DFT results

Formula; Space group; Functional; Result
Ba1 Mg3 Pt2; C2/m; DFT (r2SCAN); "imaginary part of the dielectric constant due to interband transitions at 0.5 eV 79; imaginary part of the dielectric constant due to interband transitions at 0.75 eV 61; imaginary part of the dielectric constant due to interband transitions at 1 eV 40; imaginary part of the dielectric constant due to interband transitions at 1.25 eV 30; imaginary part of the dielectric constant due to interband transitions at 1.5 eV 22; imaginary part of the dielectric constant due to interband transitions at 2 eV 13"
Au1 Mg2 Zn6; C2/m; DFT (r2SCAN); "imaginary part of the dielectric constant due to interband transitions at 3 eV 15; imaginary part of the dielectric constant due to interband transitions at 5 eV 2.3"
Co3Ni2; R-3m; DFT (r2SCAN); "imaginary part of the dielectric constant due to interband transitions at 0.5 eV 63; imaginary part of the dielectric constant due to interband transitions at 0.75 eV 51; imaginary part of the dielectric constant due to interband transitions at 1 eV 39; imaginary part of the dielectric constant due to interband transitions at 1.25 eV 29; imaginary part of the dielectric constant due to interband transitions at 1.5 eV 25; imaginary part of the dielectric constant due to interband transitions at 2 eV 20"
Al1 Ni1 V1; Cmcm; DFT (r2SCAN); "imaginary part of the dielectric constant due to interband transitions at 0.5 eV 62; imaginary part of the dielectric constant due to interband transitions at 0.75 eV 44; imaginary part of the dielectric constant due to interband transitions at 1 eV 39; imaginary part of the dielectric constant due to interband transitions at 1.25 eV 31; imaginary part of the dielectric constant due to interband transitions at 1.5 eV 23; imaginary part of the dielectric constant due to interband transitions at 2 eV 22"
Ca2PtAu; Fm-3m; DFT (r2SCAN); "imaginary part of the dielectric constant due to interband transitions at 3 eV 6.5; imaginary part of the dielectric constant due to interband transitions at 5 eV 4.1"
Au2 Ba3 Sn2; C2/m; DFT (r2SCAN); "imaginary part of the dielectric constant due to interband transitions at 0.5 eV 20; imaginary part of the dielectric constant due to interband transitions at 0.75 eV 16; imaginary part of the dielectric constant due to interband transitions at 1 eV 16; imaginary part of the dielectric constant due to interband transitions at 1.25 eV 13; imaginary part of the dielectric constant due to interband transitions at 1.5 eV 12; imaginary part of the dielectric constant due to interband transitions at 2 eV 13"
Ga3 Ni4 Pt1; Pmma; DFT (r2SCAN); "imaginary part of the dielectric constant due to interband transitions at 0.5 eV 89; imaginary part of the dielectric constant due to interband transitions at 0.75 eV 55; imaginary part of the dielectric constant due to interband transitions at 1 eV 39; imaginary part of the dielectric constant due to interband transitions at 1.25 eV 32; imaginary part of the dielectric constant due to interband transitions at 1.5 eV 26; imaginary part of the dielectric constant due to interband transitions at 2 eV 17"
inverse perovskite Sm3InN; -; DFT (r2SCAN); "imaginary part of the dielectric constant due to interband transitions at 3 eV 11; imaginary part of the dielectric constant due to interband transitions at 5 eV 7.9"
TbPtSi; Pnma; DFT (r2SCAN); "imaginary part of the dielectric constant due to interband transitions at 0.5 eV 39; imaginary part of the dielectric constant due to interband transitions at 0.75 eV 25; imaginary part of the dielectric constant due to interband transitions at 1 eV 18; imaginary part of the dielectric constant due to interband transitions at 1.25 eV 18; imaginary part of the dielectric constant due to interband transitions at 1.5 eV 20; imaginary part of the dielectric constant due to interband transitions at 2 eV 14"
Co3Ni; R-3m; DFT (r2SCAN); "imaginary part of the dielectric constant due to interband transitions at 0.5 eV 85; imaginary part of the dielectric constant due to interband transitions at 0.75 eV 45; imaginary part of the dielectric constant due to interband transitions at 1 eV 32; imaginary part of the dielectric constant due to interband transitions at 1.25 eV 27; imaginary part of the dielectric constant due to interband transitions at 1.5 eV 23; imaginary part of the dielectric constant due to interband transitions at 2 eV 20"
Al1 Pd2 Sr1; R-3m; DFT (r2SCAN); "imaginary part of the dielectric constant due to interband transitions at 3 eV 6.5; imaginary part of the dielectric constant due to interband transitions at 5 eV 3.5"
As1 O1 Ru1 Tb1; P4/nmm; DFT (r2SCAN); "imaginary part of the dielectric constant due to interband transitions at 0.5 eV 3.8; imaginary part of the dielectric constant due to interband transitions at 0.75 eV 4.8; imaginary part of the dielectric constant due to interband transitions at 1 eV 4.7; imaginary part of the dielectric constant due to interband transitions at 1.25 eV 4.8; imaginary part of the dielectric constant due to interband transitions at 1.5 eV 4.3; imaginary part of the dielectric constant due to interband transitions at 2 eV 14"
Au2 Ba1 Zn9; I41/amd; DFT (r2SCAN); "imaginary part of the dielectric constant due to interband transitions at 3 eV 14; imaginary part of the dielectric constant due to interband transitions at 5 eV 4.1"
Ag2 Au2 Ba1; I4/mmm; DFT (r2SCAN); "imaginary part of the dielectric constant due to interband transitions at 3 eV 4.9; imaginary part of the dielectric constant due to interband transitions at 5 eV 5.7"
Ga1 Pd8 Sn2; Immm; DFT (r2SCAN); "imaginary part of the dielectric constant due to interband transitions at 0.5 eV 58; imaginary part of the dielectric constant due to interband transitions at 0.75 eV 38; imaginary part of the dielectric constant due to interband transitions at 1 eV 37; imaginary part of the dielectric constant due to interband transitions at 1.25 eV 35; imaginary part of the dielectric constant due to interband transitions at 1.5 eV 27; imaginary part of the dielectric constant due to interband transitions at 2 eV 18"
SrTaIr2Al; I-4m2; DFT (r2SCAN); "imaginary part of the dielectric constant due to interband transitions at 3 eV 13; imaginary part of the dielectric constant due to interband transitions at 5 eV 8.5"
Al2 Ca6 F1 N1; Fm-3m; DFT (r2SCAN); "imaginary part of the dielectric constant due to interband transitions at 0.5 eV 3.1; imaginary part of the dielectric constant due to interband transitions at 0.75 eV 1.1; imaginary part of the dielectric constant due to interband transitions at 1 eV 0.87; imaginary part of the dielectric constant due to interband transitions at 1.25 eV 1.5; imaginary part of the dielectric constant due to interband transitions at 1.5 eV 3.2; imaginary part of the dielectric constant due to interband transitions at 2 eV 6.3"
Ge1 La4 Rh1; C2/c; DFT (r2SCAN); "imaginary part of the dielectric constant due to interband transitions at 3 eV 13; imaginary part of the dielectric constant due to interband transitions at 5 eV 7.2"
Ga5 Pt1 Sc6; Cmmm; DFT (r2SCAN); "imaginary part of the dielectric constant due to interband transitions at 3 eV 15; imaginary part of the dielectric constant due to interband transitions at 5 eV 10"
Pt1 Rh2 Zn1; Cm; DFT (r2SCAN); "imaginary part of the dielectric constant due to interband transitions at 3 eV 15; imaginary part of the dielectric constant due to interband transitions at 5 eV 5.4"
Cu1 Np1 O1 P1; P4/nmm; DFT (r2SCAN); "imaginary part of the dielectric constant due to interband transitions at 3 eV 7.5; imaginary part of the dielectric constant due to interband transitions at 5 eV 9.2"
Sc3As2Te; I4/mmm; DFT (r2SCAN); "imaginary part of the dielectric constant due to interband transitions at 0.5 eV 3.0; imaginary part of the dielectric constant due to interband transitions at 0.75 eV 2.0; imaginary part of the dielectric constant due to interband transitions at 1 eV 3.1; imaginary part of the dielectric constant due to interband transitions at 1.25 eV 6.0; imaginary part of the dielectric constant due to interband transitions at 1.5 eV 7.3; imaginary part of the dielectric constant due to interband transitions at 2 eV 8.7"
Au1 Ga4 Rh1; Imma; DFT (r2SCAN); "imaginary part of the dielectric constant due to interband transitions at 0.5 eV 115; imaginary part of the dielectric constant due to interband transitions at 0.75 eV 65; imaginary part of the dielectric constant due to interband transitions at 1 eV 31; imaginary part of the dielectric constant due to interband transitions at 1.25 eV 20; imaginary part of the dielectric constant due to interband transitions at 1.5 eV 15; imaginary part of the dielectric constant due to interband transitions at 2 eV 9.4"
Mg2 Nb1 Pd9; P4/mmm; DFT (r2SCAN); "imaginary part of the dielectric constant due to interband transitions at 3 eV 16; imaginary part of the dielectric constant due to interband transitions at 5 eV 5.6"
Sc1 Zn5; C2/m; DFT (r2SCAN); "imaginary part of the dielectric constant due to interband transitions at 0.5 eV 49; imaginary part of the dielectric constant due to interband transitions at 0.75 eV 45; imaginary part of the dielectric constant due to interband transitions at 1 eV 35; imaginary part of the dielectric constant due to interband transitions at 1.25 eV 26; imaginary part of the dielectric constant due to interband transitions at 1.5 eV 20; imaginary part of the dielectric constant due to interband transitions at 2 eV 19"
Al6 Au12 Sr1; R-3m; DFT (r2SCAN); "imaginary part of the dielectric constant due to interband transitions at 3 eV 5.8; imaginary part of the dielectric constant due to interband transitions at 5 eV 4.3"
In1 O1 Sc2; Cmcm; DFT (r2SCAN); "imaginary part of the dielectric constant due to interband transitions at 3 eV 13; imaginary part of the dielectric constant due to interband transitions at 5 eV 6.1"
La3 Ru2 Zn1; P4/mmm; DFT (r2SCAN); "imaginary part of the dielectric constant due to interband transitions at 0.5 eV 32; imaginary part of the dielectric constant due to interband transitions at 0.75 eV 32; imaginary part of the dielectric constant due to interband transitions at 1 eV 39; imaginary part of the dielectric constant due to interband transitions at 1.25 eV 33; imaginary part of the dielectric constant due to interband transitions at 1.5 eV 27; imaginary part of the dielectric constant due to interband transitions at 2 eV 24"
Cu2 Mg1 Pd6; P42/mnm; DFT (r2SCAN); "imaginary part of the dielectric constant due to interband transitions at 0.5 eV 105; imaginary part of the dielectric constant due to interband transitions at 0.75 eV 57; imaginary part of the dielectric constant due to interband transitions at 1 eV 38; imaginary part of the dielectric constant due to interband transitions at 1.25 eV 31; imaginary part of the dielectric constant due to interband transitions at 1.5 eV 24; imaginary part of the dielectric constant due to interband transitions at 2 eV 16"
In2 La1 Pd2; I4/mmm; DFT (r2SCAN); "imaginary part of the dielectric constant due to interband transitions at 0.5 eV 81; imaginary part of the dielectric constant due to interband transitions at 0.75 eV 43; imaginary part of the dielectric constant due to interband transitions at 1 eV 25; imaginary part of the dielectric constant due to interband transitions at 1.25 eV 20; imaginary part of the dielectric constant due to interband transitions at 1.5 eV 13; imaginary part of the dielectric constant due to interband transitions at 2 eV 9.5"
C1 Ga1 Ta2; R-3m; DFT (r2SCAN); "imaginary part of the dielectric constant due to interband transitions at 0.5 eV 60; imaginary part of the dielectric constant due to interband transitions at 0.75 eV 49; imaginary part of the dielectric constant due to interband transitions at 1 eV 36; imaginary part of the dielectric constant due to interband transitions at 1.25 eV 25; imaginary part of the dielectric constant due to interband transitions at 1.5 eV 17; imaginary part of the dielectric constant due to interband transitions at 2 eV 17"
Mg5Hf; P4/mmm; DFT (r2SCAN); "imaginary part of the dielectric constant due to interband transitions at 3 eV 6.1; imaginary part of the dielectric constant due to interband transitions at 5 eV 1.7"